DFT results

Within r²SCAN ΔSCF, an In atom (neighbours O at 2.09, 2.12, 2.12, 2.13, 2.25 and 2.46 Å; nearest metal In at 3.10 Å; 2.59 Å from the defect) at interstitial H (charge +1; as a hydroxyl; nearest metals In at 2.5 Å, In at 2.6 Å, In at 2.6 Å, In at 2.8 Å and In at 3.1 Å) in amorphous In-Ga-Zn oxide (In:Ga:Zn = 10:1:1) (remark: not checked against measurements; a learned potential made the glass; includes a lasting rearrangement of the glass; without the cell's charged background, about 0.2 eV higher per unit of positive charge) is found to have a core-level In 3d binding-energy shift (relative to its element's mean in the defect-free film) of -0.08 eV.

Within HSE06 ΔSCF on r²SCAN geometries, an In atom (neighbours O at 2.02, 2.03, 2.18, 2.22 and 2.28 Å; nearest metal In at 3.23 Å; 2.66 Å from the defect) at interstitial H (charge +1; as a hydroxyl; nearest metals Zn at 2.4 Å, In at 2.7 Å, In at 2.7 Å, Zn at 2.9 Å and Zn at 3.0 Å) in a-In–Ga–Zn–O with cation ratio In:Ga:Zn = 2:1:3 (remark: not checked against measurements; a learned potential made the glass; without the cell's charged background, about 0.2 eV higher per unit of positive charge) is found to have a core-level In 3d binding-energy shift (relative to its element's mean in the defect-free film) of 0.11 eV.

Within r²SCAN ΔSCF, a metal with a share of the trapped electrons at interstitial H (charge -1; with two electrons trapped on metals) in a-In–Ga–Zn–O with cation ratio In:Ga:Zn = 2:2:1 (remark: not checked against measurements; a learned potential made the glass; without the cell's charged background, about 0.2 eV higher per unit of positive charge; some sites may ionize in a larger cell; some sites aren't minima in HSE06; some sites include a lasting rearrangement of the glass; most sites are probably less stable than at charge +1) is found to have a core-level In 3d binding-energy shift (relative to its element's mean in the defect-free film, mean over 40 sites where that is In) of -0.39 eV, a core-level In 3d binding-energy shift (relative to its element's mean in the defect-free film, lowest of 40 sites where that is In) of -0.88 eV and a core-level In 3d binding-energy shift (relative to its element's mean in the defect-free film, highest of 40 sites where that is In) of 0.04 eV.

Within HSE06 ΔSCF on r²SCAN geometries, an In atom (with a share of the trapped electrons; neighbours O at 2.11, 2.19 and 2.19 Å; nearest metal Zn at 2.60 Å; 2.87 Å from the defect) at interstitial H (charge -1; as a hydroxyl; nearest metals Ga at 2.5 Å, Zn at 2.7 Å, Ga at 2.8 Å, Zn at 2.9 Å and In at 2.9 Å) in a-In–Ga–Zn–O with cation ratio In:Ga:Zn = 1:3:6 (remark: not checked against measurements; a learned potential made the glass; metals trap two of the electrons, and in HSE06 such forms are almost never as stable as charge +1; includes a lasting rearrangement of the glass; without the cell's charged background, about 0.2 eV higher per unit of positive charge) is found to have a core-level In 3d binding-energy shift (relative to its element's mean in the defect-free film) of -0.58 eV.

An In atom (with a share of the trapped electrons; neighbours O at 2.14, 2.26, 2.28, 2.34 and 2.39 Å; nearest metal In at 2.86 Å; 2.01 Å from the defect) at an O vacancy holding one H (charge -1; as H on metal; the missing O was bonded to 3 In and 1 Zn; nearest metals In at 2.0 Å, In at 2.0 Å, Zn at 2.3 Å, In at 2.5 Å and In at 3.7 Å) in a-In–Ga–Zn–O with cation ratio In:Ga:Zn = 5:1:3 was studied in r²SCAN ΔSCF (remark: not checked against measurements; a learned potential made the glass; it may ionize in a larger cell; metals trap two of the electrons, and in HSE06 such forms are almost never as stable as charge +1; without the cell's charged background, about 0.2 eV higher per unit of positive charge), where its core-level In 3d binding-energy shift (relative to its element's mean in the defect-free film) equals -0.51 eV.

An In atom (with a share of the trapped electrons; neighbours O at 2.16, 2.16, 2.26 and 2.54 Å; nearest metal Ga at 2.67 Å; 1.78 Å from the defect) at an O vacancy holding one H (charge -1; as H on metal; the missing O was bonded to 1 In and 2 Ga; nearest metals In at 1.8 Å, Ga at 1.8 Å, Ga at 2.4 Å, Zn at 2.8 Å and In at 2.9 Å) in a-In–Ga–Zn–O with cation ratio In:Ga:Zn = 2:3:1 was studied in r²SCAN ΔSCF (remark: not checked against measurements; a learned potential made the glass; metals trap two of the electrons, and in HSE06 such forms are almost never as stable as charge +1; without the cell's charged background, about 0.2 eV higher per unit of positive charge), where its core-level In 3d binding-energy shift (relative to its element's mean in the defect-free film) equals 0.09 eV.

Within r²SCAN ΔSCF, the vacancy-In pair (V_Cd–In_Cd) in zinc blende CdTe in No. 216 (charge -1, atom: In with 4 Te at 2.77 to 2.85 Å, part of the defect) (remark: such values missed their lab check, which had only other elements) is found to have a core-level In 3d binding-energy shift (relative to In on Cd's site at charge +1) of -0.60 eV, an initial-state part of the In 3d shift (relative to In on Cd's site at charge +1) of -0.60 eV and a final-state (screening) part of the In 3d shift (relative to In on Cd's site at charge +1) of 0.00 eV.

Within HSE06 ΔSCF on r²SCAN geometries, an In atom (neighbours O at 2.07, 2.14, 2.15, 2.15 and 2.19 Å; nearest metal Zn at 3.02 Å; 2.54 Å from the defect) at an O vacancy (charge +2; the missing O was bonded to 2 In and 1 Zn; nearest metals Zn at 2.1 Å, In at 2.5 Å, In at 2.5 Å, Zn at 2.6 Å and In at 3.4 Å) in amorphous indium zinc oxide with an atomic In:Zn ratio of 5:1 (remark: not checked against measurements; a learned potential made the glass; without the cell's charged background, about 0.2 eV higher per unit of positive charge) is found to have a core-level In 3d binding-energy shift (relative to its element's mean in the defect-free film) of -0.02 eV.

Within r²SCAN ΔSCF, an In atom (neighbours O at 2.11, 2.16, 2.32, 2.33 and 2.38 Å; H at 1.85 Å; nearest metal In at 3.28 Å; 1.85 Å from the defect) at interstitial H (charge -1; as H on metal; nearest metals In at 1.8 Å, In at 2.0 Å, In at 2.1 Å, Ga at 3.2 Å and In at 3.5 Å) in amorphous In-Ga oxide (In:Ga = 2:1) (remark: not checked against measurements; a learned potential made the glass; usually not the lowest form at this charge; without the cell's charged background, about 0.2 eV higher per unit of positive charge) is found to have a core-level In 3d binding-energy shift (relative to its element's mean in the defect-free film) of 0.10 eV.

An In atom (neighbours O at 2.12, 2.13, 2.14, 2.18 and 2.22 Å; nearest metal Ga at 3.15 Å; 2.54 Å from the defect) at interstitial H (charge +1; as a hydroxyl; nearest metals In at 2.5 Å, Zn at 2.5 Å, In at 2.6 Å, In at 2.8 Å and In at 3.0 Å) in amorphous In-Ga-Zn oxide (In:Ga:Zn = 4:1:1) was studied in r²SCAN ΔSCF (remark: not checked against measurements; a learned potential made the glass; without the cell's charged background, about 0.2 eV higher per unit of positive charge), where its core-level In 3d binding-energy shift (relative to its element's mean in the defect-free film) equals 0.74 eV.

An In atom (neighbours O at 2.16, 2.19, 2.21, 2.24 and 2.36 Å; H at 1.94 Å; nearest metal In at 2.96 Å; 1.94 Å from the defect) at interstitial H (charge -1; as H on metal; nearest metals In at 1.9 Å, In at 2.1 Å, In at 2.9 Å, In at 3.3 Å and In at 3.4 Å) in am-In2O3 was studied in HSE06 ΔSCF on r²SCAN geometries (remark: not checked against measurements; a learned potential made the glass; usually not the lowest form at this charge; without the cell's charged background, about 0.2 eV higher per unit of positive charge), where its core-level In 3d binding-energy shift (relative to its element's mean in the defect-free film) equals -0.02 eV.

A metal with a share of the trapped electrons at an O vacancy (charge 0) in a-In–Ga–Zn–O with cation ratio In:Ga:Zn = 1:4:1 was studied in HSE06 ΔSCF on r²SCAN geometries (remark: not checked against measurements; a learned potential made the glass; some sites may ionize in a larger cell; some sites include a lasting rearrangement of the glass), where its core-level In 3d binding-energy shift (relative to its element's mean in the defect-free film, mean over 10 sites where that is In) equals -0.35 eV, its core-level In 3d binding-energy shift (relative to its element's mean in the defect-free film, lowest of 10 sites where that is In) equals -1.38 eV, its core-level In 3d binding-energy shift (relative to its element's mean in the defect-free film, highest of 10 sites where that is In) equals 0.11 eV and its scatter (1σ) of the core-level In 3d binding-energy shift (over 10 sites where that is In) equals 0.44 eV.

Within LAK ΔSCF on r²SCAN geometries, an In atom (with a share of the trapped electrons; neighbours O at 2.11, 2.17, 2.20 and 2.20 Å; nearest metal Zn at 3.02 Å; 2.08 Å from the defect) at an O vacancy (charge 0; the missing O was bonded to 2 In and 2 Zn; nearest metals Zn at 1.7 Å, In at 2.1 Å, In at 2.1 Å, Zn at 2.7 Å and Zn at 3.3 Å) in amorphous indium zinc oxide with an atomic In:Zn ratio of 1:2 (remark: not checked against measurements; a learned potential made the glass; it may ionize in a larger cell) is found to have a core-level In 3d binding-energy shift (relative to its element's mean in the defect-free film) of -0.34 eV.

A random atom in amorphous In-Ga-Zn oxide (In:Ga:Zn = 3:1:1) (defect-free) was studied in LAK ΔSCF on r²SCAN geometries (remark: not checked against measurements; a learned potential made the glass), where its core-level In 3d binding-energy shift (relative to its element's mean in the defect-free film, mean over 16 sites) equals 0.02 eV, its core-level In 3d binding-energy shift (relative to its element's mean in the defect-free film, lowest of 16 sites) equals -0.38 eV, its core-level In 3d binding-energy shift (relative to its element's mean in the defect-free film, highest of 16 sites) equals 0.45 eV, its scatter (1σ) of the core-level In 3d binding-energy shift (over 16 sites) equals 0.26 eV, its core-level In 3d binding-energy shift (relative to its element's mean in the defect-free film, mean over the 9 sites where it's bonded to 5 O) equals 0.14 eV and its core-level In 3d binding-energy shift (relative to its element's mean in the defect-free film, mean over the 7 sites where it's bonded to 6 O) equals -0.12 eV.

An In atom (neighbours O at 1.99, 2.03, 2.10 and 2.12 Å; nearest metal Zn at 2.88 Å; 2.44 Å from the defect) at an O vacancy (charge +2; the missing O was bonded to 2 In and 2 Zn; nearest metals In at 2.4 Å, In at 2.7 Å, Zn at 2.7 Å, Zn at 2.7 Å and Zn at 2.7 Å) in amorphous indium zinc oxide with an atomic In:Zn ratio of 1:1 was studied in HSE06 ΔSCF on r²SCAN geometries (remark: not checked against measurements; a learned potential made the glass; without the cell's charged background, about 0.2 eV higher per unit of positive charge), where its core-level In 3d binding-energy shift (relative to its element's mean in the defect-free film) equals 0.62 eV.

An In atom (bonded to 5 O at 2.05 to 2.32 Å; 2.2 Å from the defect's centre; 3.8 Å into the amorphous In3GaZn2O8 from the interface) at an O vacancy with added 2 H (charge +4; 2.1 Å into the amorphous In3GaZn2O8 from the interface) in a stack of amorphous HfO2 on amorphous In3GaZn2O8 was studied in HSE06 ΔSCF (remark: atoms' shifts narrowly missed their lab check; one small model of the interface; includes a wider rearrangement of the stack; the passivant doesn't stay bonded at the defect), where its core-level In 3d binding-energy shift (relative to the mean line inside the amorphous In3GaZn2O8 without the defect) equals 1.43 eV.

A metal with a share of the trapped electrons at interstitial H (charge -1; with two electrons trapped on metals) in melt-quenched amorphous InGaZnO4 (quench rate 270 K/ps) was studied in HSE06 ΔSCF on r²SCAN geometries (remark: not checked against measurements; a learned potential made the glass; without the cell's charged background, about 0.2 eV higher per unit of positive charge; some sites may ionize in a larger cell; some sites aren't minima in HSE06; some sites include a lasting rearrangement of the glass; most sites are probably less stable than at charge +1), where its core-level In 3d binding-energy shift (relative to its element's mean in the defect-free film, mean over 38 sites where that is In) equals -0.50 eV, its core-level In 3d binding-energy shift (relative to its element's mean in the defect-free film, lowest of 38 sites where that is In) equals -1.08 eV, its core-level In 3d binding-energy shift (relative to its element's mean in the defect-free film, highest of 38 sites where that is In) equals 0.06 eV and its core-level In 3d binding-energy shift (relative to its element's mean in the defect-free film, mean over the 18 sites where it's bonded to 4 O) equals -0.54 eV.

Within LAK ΔSCF on r²SCAN geometries, an In atom (neighbours O at 2.05, 2.08, 2.09, 2.13 and 2.61 Å; nearest metal Ga at 3.18 Å; 2.47 Å from the defect) at an O vacancy (charge +2; the missing O was bonded to 2 In, 1 Ga and 1 Zn; nearest metals In at 2.5 Å, Zn at 2.5 Å, In at 2.6 Å, Ga at 3.1 Å and Ga at 3.1 Å) in amorphous In-Ga-Zn oxide (In:Ga:Zn = 3:2:1) (remark: not checked against measurements; a learned potential made the glass; without the cell's charged background, about 0.2 eV higher per unit of positive charge) is found to have a core-level In 3d binding-energy shift (relative to its element's mean in the defect-free film) of 0.26 eV.

Within HSE06 ΔSCF on r²SCAN geometries, an In atom (with a share of the trapped electrons; neighbours O at 2.09, 2.12, 2.19 and 2.22 Å; nearest metal In at 2.87 Å; 4.29 Å from the defect) at interstitial H (charge -1; as a hydroxyl; nearest metals Zn at 2.5 Å, In at 2.8 Å, In at 3.0 Å, In at 3.1 Å and Zn at 3.2 Å) in a-In–Ga–Zn–O with cation ratio In:Ga:Zn = 2:1:2 (remark: not checked against measurements; a learned potential made the glass; metals trap two of the electrons, and in HSE06 such forms are almost never as stable as charge +1; without the cell's charged background, about 0.2 eV higher per unit of positive charge) is found to have a core-level In 3d binding-energy shift (relative to its element's mean in the defect-free film) of -0.51 eV.

An In atom (with a share of the trapped electrons; neighbours O at 2.24, 2.25, 2.30 and 2.33 Å; nearest metal In at 3.01 Å; 1.65 Å from the defect) at an O vacancy (charge 0; the missing O was bonded to 3 In and 1 Ga; nearest metals In at 1.7 Å, In at 2.0 Å, Ga at 2.4 Å, In at 2.7 Å and In at 3.6 Å) in amorphous In-Ga oxide (In:Ga = 3:1) was studied in LAK ΔSCF on r²SCAN geometries (remark: not checked against measurements; a learned potential made the glass), where its core-level In 3d binding-energy shift (relative to its element's mean in the defect-free film) equals -0.05 eV.

An In atom (neighbours O at 2.05, 2.11, 2.17, 2.17 and 2.24 Å; nearest metal Ga at 3.13 Å) in amorphous indium gallium oxide with an atomic In:Ga ratio of 1:2 (defect-free, melt-quenched sample 6) was studied in HSE06 ΔSCF on r²SCAN geometries (remark: not checked against measurements; a learned potential made the glass), where its core-level In 3d binding-energy shift (relative to its element's mean in the defect-free film) equals 0.22 eV.

Within PBEsol ΔSCF on r²SCAN geometries, the H-In pair (H_i–In_Ga) in alpha-GaN (charge -1, atom: In with 1 H at 1.93 Å and 4 N at 2.14 to 2.15 Å, part of the defect) (remark: such values missed their lab check, which had only other elements) is found to have a core-level In 3d binding-energy shift (relative to In on Ga's site at charge 0) of -0.77 eV.